Relaxed structures from a DFT study of Ca on Ga's site at the threading edge (a-type) dislocation in GaN (P63mc)

They can include metastable forms and reference structures, such as a clean host or a free molecule. Learned potentials proposed many of the starting structures, and made any amorphous part.

The defect in the dipole's cell (CaGa339N340, charge -1), relaxed in r2SCAN:
680
Lattice="27.1075 0 -0.0001 1.6682 27.6389 -0.0003 0 0 10.3674" pbc="T T T"
Ga 16.154 0.242 0.001
Ga 19.515 0.186 0.002
Ga 22.908 0.289 0.002
Ga 26.293 0.427 -0.001
Ga 12.742 0.457 0.002
Ga 5.968 0.708 0
Ga 9.336 0.657 0.001
Ga 14.526 3.025 -0.001
Ga 11.121 3.239 -0.001
Ga 7.661 3.454 -0.001
Ga 14.924 8.512 -0.001
Ga 11.901 8.71 -0.001
Ga 10.666 17.352 -0.001
Ga 18.265 19.601 0.011
Ga 15.347 19.909 0.002
Ga 12.284 20.079 0.002
Ga 9.166 20.164 0
Ga 17.401 22.519 0.028
Ga 14.124 22.739 0.01
Ga 10.866 22.87 0
Ga 19.48 25.066 0.013
Ga 22.982 25.218 0.01
Ga 16.021 25.318 0.009
Ga 26.367 25.341 -0.001
Ga 12.63 25.519 0.001
Ga 9.295 25.621 0
Ga 21.037 19.228 0.096
Ga 21.832 22.545 0.064
N 18.022 8.41 1.946
N 21.156 8.387 1.945
N 14.92 8.524 1.946
N 24.293 8.455 1.944
N 27.396 8.61 1.942
N 11.895 8.731 1.941
N 3.303 8.83 1.931
N 9.069 9.134 1.896
N 6.117 9.211 1.884
N 19.611 11.168 1.935
N 22.678 11.194 1.934
N 16.562 11.265 1.937
N 25.717 11.344 1.936
N 13.566 11.473 1.938
N 1.605 11.565 1.934
N 4.542 11.844 1.919
N 10.64 11.775 1.926
N 7.603 11.93 1.918
N 21.137 13.929 1.92
N 18.106 13.987 1.924
N 24.144 14.074 1.926
N 15.124 14.211 1.935
N 27.125 14.31 1.932
N 3 14.538 1.931
N 12.164 14.477 1.935
N 9.133 14.637 1.933
N 6.053 14.656 1.931
N 19.628 16.659 1.898
N 22.595 16.78 1.907
N 16.658 16.923 1.932
N 25.547 17.053 1.926
N 13.702 17.206 1.937
N 1.441 17.258 1.934
N 4.498 17.387 1.937
N 7.589 17.424 1.939
N 10.67 17.365 1.94
N 21.03 19.527 1.898
N 18.24 19.552 1.888
N 23.888 19.793 1.914
N 15.325 19.931 1.938
N 26.903 19.968 1.932
N 2.888 20.099 1.94
N 12.273 20.086 1.944
N 6.023 20.169 1.944
N 9.163 20.166 1.946
N 21.704 22.458 1.916
N 17.341 22.565 1.935
N 24.929 22.573 1.948
N 28.208 22.737 1.948
N 16.161 0.217 1.97
N 19.517 0.159 1.97
N 22.908 0.26 1.965
N 12.738 0.437 1.969
N 26.294 0.396 1.961
N 2.579 0.557 1.963
N 9.334 0.639 1.971
N 5.968 0.689 1.969
N 17.863 2.902 1.963
N 21.178 2.896 1.962
N 14.528 3.002 1.966
N 24.525 2.988 1.96
N 0.79 3.126 1.96
N 11.12 3.213 1.97
N 4.202 3.304 1.966
N 7.662 3.445 1.981
N 19.54 5.62 1.956
N 22.801 5.647 1.955
N 16.279 5.674 1.959
N 12.98 5.812 1.965
N 26.09 5.751 1.956
N 2.31 5.914 1.959
N 9.577 6.086 1.976
N 5.728 6.185 1.97
N 14.109 22.731 1.964
N 4.366 22.855 1.951
N 7.616 22.901 1.954
N 10.859 22.861 1.956
N 19.503 25.021 1.982
N 22.984 25.183 1.975
N 15.998 25.321 1.97
N 26.373 25.313 1.959
N 2.631 25.468 1.957
N 12.622 25.502 1.964
N 5.973 25.588 1.96
N 9.291 25.604 1.963
Ca 19.488 21.472 2.306
Ga 19.602 18.469 2.543
Ga 22.526 18.613 2.55
Ga 19.515 2.01 2.592
Ga 16.181 2.07 2.593
Ga 22.871 2.092 2.593
Ga 26.241 2.226 2.592
Ga 12.784 2.274 2.596
Ga 2.531 2.394 2.594
Ga 5.953 2.546 2.597
Ga 9.359 2.494 2.599
Ga 17.896 4.744 2.592
Ga 21.174 4.737 2.59
Ga 14.601 4.843 2.593
Ga 24.47 4.821 2.59
Ga 0.686 4.956 2.59
Ga 11.227 5.048 2.599
Ga 4.084 5.141 2.594
Ga 7.691 5.305 2.636
Ga 16.431 7.513 2.593
Ga 19.58 7.46 2.591
Ga 22.744 7.486 2.59
Ga 13.325 7.64 2.595
Ga 25.898 7.585 2.59
Ga 1.892 7.731 2.591
Ga 4.888 7.936 2.59
Ga 10.3 7.855 2.597
Ga 18.059 10.246 2.59
Ga 21.15 10.222 2.588
Ga 24.239 10.291 2.588
Ga 15.001 10.364 2.592
Ga 27.287 10.449 2.588
Ga 12.002 10.575 2.59
Ga 3.172 10.665 2.585
Ga 9.085 10.935 2.59
Ga 6.09 10.992 2.586
Ga 19.606 12.994 2.582
Ga 22.675 13.02 2.582
Ga 16.557 13.097 2.586
Ga 25.7 13.181 2.583
Ga 13.569 13.317 2.588
Ga 1.579 13.406 2.584
Ga 10.61 13.593 2.59
Ga 4.554 13.652 2.588
Ga 7.59 13.729 2.589
Ga 21.135 15.741 2.573
Ga 18.078 15.808 2.573
Ga 24.143 15.904 2.573
Ga 15.11 16.053 2.587
Ga 27.107 16.154 2.581
Ga 12.147 16.31 2.589
Ga 3.001 16.364 2.587
Ga 6.052 16.474 2.59
Ga 9.118 16.456 2.591
Ga 16.726 18.779 2.582
Ga 25.447 18.898 2.577
Ga 13.766 19.049 2.588
Ga 1.374 19.092 2.584
Ga 4.472 19.216 2.587
Ga 10.703 19.196 2.591
Ga 7.593 19.252 2.59
Ga 23.318 21.57 2.598
Ga 15.736 21.746 2.576
Ga 26.611 21.783 2.582
Ga 2.762 21.925 2.583
Ga 12.459 21.913 2.587
Ga 6.001 22 2.587
Ga 9.229 21.997 2.588
Ga 21.32 24.216 2.604
Ga 17.643 24.313 2.588
Ga 24.719 24.391 2.585
Ga 14.271 24.557 2.585
Ga 28.092 24.561 2.585
Ga 4.326 24.687 2.587
Ga 7.634 24.737 2.589
Ga 10.935 24.695 2.589
Ga 19.498 26.909 2.588
Ga 22.907 27.005 2.602
Ga 16.07 27.141 2.596
Ga 26.3 27.14 2.592
Ga 2.584 27.298 2.59
Ga 12.669 27.341 2.593
Ga 5.964 27.429 2.591
Ga 9.309 27.448 2.592
Ga 7.57 8.432 2.717
N 21.176 4.753 4.548
N 24.465 4.836 4.547
N 0.678 4.976 4.548
N 16.437 7.51 4.538
N 19.582 7.461 4.538
N 22.742 7.487 4.537
N 13.34 7.631 4.535
N 25.888 7.58 4.534
N 1.869 7.718 4.528
N 10.329 7.831 4.527
N 4.848 7.907 4.517
N 7.561 8.141 4.514
N 18.054 10.234 4.531
N 21.151 10.211 4.53
N 14.993 10.348 4.532
N 24.244 10.277 4.529
N 27.293 10.427 4.528
N 3.179 10.645 4.524
N 11.992 10.556 4.531
N 9.067 10.887 4.51
N 6.101 10.952 4.502
N 19.6 12.976 4.52
N 22.683 13 4.52
N 16.544 13.08 4.524
N 25.72 13.152 4.522
N 13.557 13.301 4.53
N 1.596 13.382 4.526
N 4.569 13.629 4.519
N 10.593 13.567 4.524
N 7.588 13.706 4.518
N 21.138 15.715 4.503
N 18.071 15.788 4.505
N 24.173 15.86 4.507
N 15.119 16.052 4.528
N 27.125 16.126 4.524
N 3.015 16.345 4.527
N 12.14 16.29 4.53
N 9.115 16.441 4.529
N 6.057 16.459 4.528
N 19.633 18.441 4.464
N 22.593 18.52 4.464
N 16.796 18.808 4.529
N 25.46 18.862 4.517
N 13.786 19.032 4.535
N 1.38 19.077 4.53
N 4.476 19.208 4.534
N 7.597 19.245 4.537
N 10.71 19.185 4.538
N 23.27 21.521 4.547
N 26.589 21.786 4.545
N 2.756 21.933 4.543
N 12.478 21.916 4.549
N 6.002 22.007 4.544
N 9.236 22.002 4.546
N 28.085 24.585 4.548
N 4.326 24.708 4.549
N 19.519 2.036 4.557
N 16.175 2.103 4.558
N 22.867 2.107 4.554
N 12.782 2.304 4.562
N 26.238 2.254 4.552
N 2.53 2.425 4.557
N 9.354 2.519 4.569
N 5.953 2.569 4.567
N 17.899 4.759 4.55
N 14.603 4.865 4.553
N 11.228 5.074 4.562
N 4.077 5.165 4.557
N 7.677 5.318 4.593
N 15.775 21.75 4.559
N 21.199 24.201 4.576
N 17.689 24.38 4.567
N 24.691 24.409 4.551
N 14.276 24.586 4.554
N 10.937 24.713 4.553
N 7.636 24.754 4.551
N 19.491 26.969 4.561
N 22.886 26.996 4.567
N 16.071 27.169 4.564
N 26.294 27.165 4.554
N 2.583 27.329 4.553
N 12.665 27.369 4.561
N 5.965 27.455 4.556
N 9.308 27.471 4.559
N 19.254 21.511 4.765
Ga 19.515 0.181 5.185
Ga 16.151 0.25 5.185
Ga 22.891 0.262 5.185
Ga 26.287 0.42 5.183
Ga 12.742 0.456 5.186
Ga 2.578 0.585 5.183
Ga 5.968 0.706 5.183
Ga 9.337 0.656 5.184
Ga 17.863 2.919 5.182
Ga 21.179 2.914 5.182
Ga 14.525 3.027 5.183
Ga 24.519 3.004 5.181
Ga 0.785 3.151 5.18
Ga 11.121 3.239 5.183
Ga 4.201 3.336 5.18
Ga 7.662 3.453 5.183
Ga 19.542 5.629 5.18
Ga 16.284 5.682 5.179
Ga 22.8 5.657 5.178
Ga 12.987 5.823 5.176
Ga 26.083 5.76 5.175
Ga 2.301 5.923 5.17
Ga 9.577 6.105 5.172
Ga 5.735 6.218 5.166
Ga 18.023 8.406 5.181
Ga 21.156 8.385 5.179
Ga 24.291 8.45 5.179
Ga 14.925 8.515 5.183
Ga 27.389 8.595 5.178
Ga 11.902 8.713 5.183
Ga 3.291 8.808 5.176
Ga 9.032 9.078 5.165
Ga 6.138 9.157 5.157
Ga 19.607 11.16 5.178
Ga 22.681 11.183 5.178
Ga 16.555 11.256 5.18
Ga 25.726 11.325 5.177
Ga 1.613 11.544 5.176
Ga 13.559 11.46 5.18
Ga 10.619 11.748 5.177
Ga 4.558 11.818 5.174
Ga 7.6 11.906 5.175
Ga 21.135 13.918 5.174
Ga 18.097 13.983 5.175
Ga 24.16 14.047 5.173
Ga 15.121 14.214 5.177
Ga 27.139 14.288 5.174
Ga 3.014 14.519 5.177
Ga 12.151 14.459 5.18
Ga 6.058 14.642 5.179
Ga 9.126 14.622 5.18
Ga 19.616 16.661 5.164
Ga 22.618 16.725 5.167
Ga 16.693 16.968 5.165
Ga 25.555 17.033 5.171
Ga 1.447 17.243 5.177
Ga 13.709 17.195 5.181
Ga 4.503 17.378 5.181
Ga 7.592 17.416 5.182
Ga 10.673 17.353 5.183
Ga 18.406 19.735 5.158
Ga 23.866 19.767 5.163
Ga 15.392 19.925 5.176
Ga 26.884 19.958 5.174
Ga 2.882 20.096 5.18
Ga 12.306 20.078 5.183
Ga 6.026 20.169 5.182
Ga 9.175 20.164 5.183
Ga 17.578 22.52 5.177
Ga 24.829 22.562 5.173
Ga 14.175 22.737 5.171
Ga 28.18 22.747 5.177
Ga 4.36 22.867 5.18
Ga 7.623 22.911 5.181
Ga 10.883 22.868 5.181
Ga 19.47 25.098 5.183
Ga 22.92 25.122 5.194
Ga 16.025 25.312 5.186
Ga 26.347 25.323 5.182
Ga 2.623 25.49 5.181
Ga 12.635 25.515 5.183
Ga 5.974 25.606 5.181
Ga 9.297 25.618 5.183
Ga 21.091 19.23 5.291
Ga 21.098 22.343 5.338
N 22.903 0.253 7.147
N 26.292 0.393 7.144
N 2.578 0.556 7.146
N 17.862 2.902 7.146
N 21.177 2.896 7.146
N 14.527 3.002 7.15
N 24.524 2.986 7.143
N 0.789 3.124 7.144
N 4.202 3.304 7.15
N 19.539 5.62 7.14
N 22.801 5.647 7.139
N 16.279 5.674 7.142
N 12.98 5.813 7.148
N 26.089 5.75 7.139
N 2.31 5.913 7.143
N 18.022 8.41 7.13
N 21.156 8.387 7.129
N 14.921 8.526 7.13
N 24.292 8.455 7.128
N 27.396 8.609 7.125
N 11.896 8.732 7.125
N 3.303 8.83 7.115
N 9.069 9.134 7.08
N 6.117 9.211 7.068
N 19.611 11.169 7.118
N 22.677 11.195 7.118
N 16.563 11.268 7.121
N 25.718 11.341 7.119
N 13.569 11.477 7.122
N 1.606 11.565 7.118
N 4.543 11.844 7.103
N 10.641 11.776 7.109
N 7.604 11.93 7.102
N 21.134 13.934 7.104
N 18.108 13.994 7.108
N 24.148 14.067 7.109
N 15.131 14.222 7.117
N 27.126 14.309 7.116
N 3.001 14.538 7.115
N 12.166 14.479 7.119
N 9.135 14.637 7.116
N 6.054 14.656 7.115
N 19.621 16.683 7.082
N 22.607 16.761 7.092
N 16.678 16.947 7.101
N 25.548 17.053 7.112
N 13.708 17.208 7.122
N 1.442 17.259 7.117
N 4.499 17.387 7.121
N 7.591 17.424 7.123
N 10.674 17.366 7.123
N 21.071 19.487 7.085
N 18.272 19.646 7.095
N 23.89 19.789 7.099
N 15.334 19.931 7.115
N 26.903 19.968 7.114
N 2.889 20.099 7.124
N 12.279 20.087 7.126
N 6.024 20.169 7.128
N 9.165 20.167 7.129
N 24.891 22.568 7.13
N 14.113 22.739 7.129
N 28.198 22.735 7.132
N 4.363 22.855 7.135
N 7.616 22.901 7.137
N 10.861 22.862 7.137
N 26.365 25.307 7.143
N 2.628 25.466 7.141
N 12.626 25.5 7.148
N 5.972 25.587 7.143
N 9.292 25.603 7.146
N 16.159 0.219 7.155
N 19.515 0.161 7.153
N 12.743 0.428 7.153
N 9.335 0.638 7.154
N 5.968 0.688 7.153
N 11.122 3.21 7.154
N 7.662 3.445 7.165
N 9.579 6.085 7.159
N 5.728 6.184 7.154
N 21.53 22.398 7.184
N 17.408 22.523 7.153
N 19.489 25.047 7.164
N 22.964 25.158 7.155
N 16.016 25.291 7.152
Ga 19.646 18.492 7.733
Ga 22.551 18.591 7.74
Ga 23.237 21.573 7.682
Ga 26.59 21.783 7.746
Ga 19.515 2.01 7.776
Ga 16.179 2.07 7.777
Ga 22.87 2.089 7.774
Ga 26.24 2.224 7.775
Ga 12.787 2.269 7.78
Ga 2.53 2.393 7.777
Ga 5.953 2.546 7.781
Ga 9.359 2.493 7.783
Ga 17.896 4.743 7.775
Ga 21.174 4.737 7.774
Ga 14.6 4.843 7.776
Ga 24.469 4.82 7.773
Ga 0.686 4.955 7.773
Ga 11.228 5.046 7.782
Ga 4.084 5.14 7.777
Ga 7.691 5.305 7.819
Ga 16.431 7.513 7.776
Ga 19.58 7.46 7.774
Ga 22.744 7.486 7.774
Ga 13.325 7.641 7.779
Ga 25.897 7.584 7.774
Ga 1.892 7.731 7.774
Ga 4.888 7.936 7.773
Ga 10.301 7.855 7.781
Ga 18.059 10.246 7.773
Ga 21.15 10.222 7.772
Ga 24.239 10.291 7.772
Ga 15.002 10.366 7.775
Ga 27.287 10.447 7.772
Ga 12.004 10.577 7.773
Ga 3.173 10.665 7.768
Ga 9.086 10.935 7.773
Ga 6.09 10.992 7.769
Ga 19.606 12.995 7.766
Ga 22.673 13.022 7.766
Ga 16.559 13.101 7.769
Ga 25.703 13.177 7.767
Ga 13.574 13.322 7.77
Ga 1.579 13.406 7.767
Ga 10.611 13.594 7.774
Ga 4.555 13.652 7.771
Ga 7.591 13.729 7.773
Ga 21.131 15.748 7.752
Ga 18.083 15.814 7.759
Ga 24.151 15.894 7.758
Ga 15.122 16.063 7.766
Ga 27.109 16.154 7.764
Ga 12.151 16.311 7.774
Ga 3.002 16.364 7.77
Ga 6.053 16.474 7.773
Ga 9.12 16.457 7.775
Ga 16.719 18.774 7.758
Ga 25.448 18.902 7.758
Ga 13.765 19.048 7.774
Ga 1.374 19.093 7.766
Ga 4.472 19.216 7.771
Ga 10.705 19.196 7.774
Ga 7.594 19.252 7.773
Ga 15.664 21.741 7.766
Ga 2.756 21.926 7.764
Ga 12.453 21.914 7.768
Ga 6 22 7.769
Ga 9.229 21.998 7.771
Ga 21.28 24.186 7.766
Ga 17.682 24.339 7.787
Ga 24.705 24.386 7.759
Ga 14.27 24.562 7.775
Ga 28.088 24.56 7.766
Ga 4.325 24.687 7.77
Ga 7.634 24.736 7.772
Ga 10.935 24.696 7.773
Ga 19.5 26.919 7.778
Ga 22.901 26.991 7.766
Ga 16.076 27.128 7.777
Ga 26.297 27.136 7.771
Ga 2.583 27.297 7.773
Ga 12.669 27.34 7.777
Ga 5.963 27.429 7.774
Ga 9.309 27.448 7.776
Ga 7.57 8.433 7.901
Ga 18.719 21.317 7.906
N 19.597 18.421 9.639
N 19.518 2.038 9.741
N 16.177 2.098 9.743
N 22.873 2.124 9.735
N 12.782 2.304 9.744
N 26.241 2.259 9.735
N 2.531 2.426 9.74
N 17.899 4.76 9.734
N 21.175 4.755 9.732
N 24.467 4.842 9.73
N 14.603 4.863 9.737
N 0.679 4.979 9.731
N 11.228 5.073 9.746
N 4.078 5.166 9.741
N 16.437 7.509 9.722
N 19.582 7.461 9.722
N 22.742 7.488 9.72
N 13.339 7.629 9.719
N 25.888 7.583 9.717
N 1.869 7.719 9.712
N 10.327 7.829 9.711
N 4.847 7.908 9.7
N 7.56 8.141 9.698
N 18.054 10.233 9.715
N 21.151 10.212 9.713
N 14.992 10.345 9.716
N 24.244 10.279 9.713
N 27.293 10.429 9.712
N 3.178 10.646 9.707
N 11.989 10.552 9.714
N 9.066 10.886 9.693
N 6.101 10.952 9.685
N 19.6 12.976 9.703
N 22.682 13.002 9.703
N 16.539 13.073 9.707
N 25.717 13.156 9.707
N 13.549 13.291 9.712
N 1.594 13.383 9.709
N 4.567 13.628 9.703
N 10.589 13.564 9.707
N 7.586 13.706 9.701
N 21.134 15.716 9.683
N 18.057 15.778 9.69
N 24.166 15.869 9.693
N 15.095 16.027 9.706
N 27.121 16.13 9.707
N 3.013 16.344 9.71
N 12.129 16.284 9.713
N 9.11 16.439 9.712
N 6.055 16.459 9.711
N 22.571 18.545 9.666
N 16.696 18.736 9.682
N 25.45 18.875 9.702
N 13.749 19.022 9.716
N 1.378 19.077 9.713
N 4.473 19.207 9.718
N 7.591 19.244 9.72
N 10.695 19.183 9.72
N 23.341 21.568 9.685
N 15.662 21.735 9.721
N 26.613 21.786 9.717
N 2.761 21.933 9.725
N 12.447 21.917 9.729
N 6 22.007 9.727
N 9.226 22.002 9.729
N 21.289 24.263 9.742
N 17.683 24.375 9.746
N 24.715 24.427 9.736
N 14.268 24.586 9.742
N 28.093 24.589 9.731
N 4.328 24.709 9.733
N 10.932 24.715 9.737
N 7.634 24.755 9.735
N 22.905 27.043 9.737
N 16.07 27.169 9.743
N 26.301 27.177 9.736
N 2.586 27.332 9.736
N 12.663 27.371 9.744
N 5.966 27.456 9.74
N 9.307 27.473 9.742
N 9.354 2.519 9.752
N 5.953 2.57 9.751
N 7.677 5.318 9.777
N 18.85 21.36 9.786
N 19.5 26.949 9.753
Ga 5.736 6.219 10.349
Ga 9.031 9.077 10.349
Ga 6.138 9.158 10.34
Ga 19.605 16.645 10.35
Ga 2.579 0.588 10.366
Ga 17.863 2.92 10.366
Ga 21.179 2.917 10.365
Ga 24.524 3.013 10.364
Ga 0.787 3.155 10.364
Ga 4.202 3.337 10.363
Ga 19.542 5.63 10.363
Ga 16.284 5.682 10.363
Ga 22.8 5.659 10.362
Ga 12.987 5.822 10.36
Ga 26.084 5.763 10.359
Ga 2.302 5.925 10.353
Ga 9.577 6.104 10.356
Ga 18.023 8.405 10.365
Ga 21.156 8.385 10.363
Ga 24.291 8.451 10.362
Ga 27.389 8.597 10.362
Ga 3.291 8.809 10.36
Ga 19.607 11.159 10.362
Ga 22.681 11.185 10.361
Ga 16.553 11.252 10.364
Ga 25.725 11.327 10.361
Ga 1.612 11.545 10.36
Ga 13.556 11.454 10.364
Ga 10.618 11.746 10.36
Ga 4.558 11.818 10.357
Ga 7.599 11.906 10.358
Ga 21.135 13.918 10.357
Ga 18.093 13.974 10.36
Ga 24.157 14.052 10.358
Ga 15.111 14.199 10.361
Ga 27.137 14.291 10.358
Ga 3.013 14.519 10.361
Ga 12.147 14.455 10.364
Ga 6.057 14.642 10.362
Ga 9.124 14.621 10.364
Ga 22.609 16.732 10.352
Ga 16.658 16.928 10.366
Ga 25.552 17.037 10.354
Ga 1.446 17.242 10.362
Ga 13.696 17.186 10.364
Ga 4.502 17.377 10.365
Ga 7.589 17.415 10.366
Ga 23.861 19.768 10.358
Ga 26.887 19.956 10.361
Ga 2.882 20.096 10.364
Ga 6.022 20.169 10.366
Ga 24.927 22.589 10.361
Ga 28.198 22.752 10.361
Ga 4.362 22.868 10.363
Ga 7.618 22.912 10.365
Ga 2.628 25.494 10.365
Ga 5.974 25.607 10.365
